Computed values

We ran HSE06 on oxygen substituting for nitrogen (ON) in wurtzite AlN in P6$_3$mc (charge 0, spin 1/2, about Cs symmetry, nucleus: Al with 4 N at 1.89 to 1.92 Å, 2.95 Å from the atom with the most spin) (remark: this charge is never the stable one) and found that its quadrupole coupling constant C$_Q$(²⁷Al) is -2.55 MHz, its quadrupole asymmetry parameter is 0.49, its Voronoi spin population of the atom is 0.056 electrons, its PAW-sphere s spin population of the atom is -0.001 electrons, its p-orbital spin population in the atom's PAW sphere is 0.004 electrons and its atomic d spin population ρ$_d$ (PAW sphere) is 0.006 electrons.
When polar orthorhombic Pca2₁ Hf$_{0.5}$Zr$_{0.5}$O$_2$ with a proton bound to O at the 180° domain wall on (010) (with the tetragonal pattern reversed and the polar layers in register, which is locally Pbca, cations ordered in planes that alternate along c, charge +1, defect at (0.25, 0.75, 0.25) of the non-polar parent's cell, 3-fold O site, one defect per 53 Å² of wall) is calculated with r2SCAN on r2SCAN+rVV10 geometries (remark: not checked against measurements; uncorrected for its images' field, which can attract the wall), the defect binding energy at the domain wall, where positive values favor binding is 0.019 eV and the magnitude of ΔE between the domains on either side of the wall is 0.001 eV.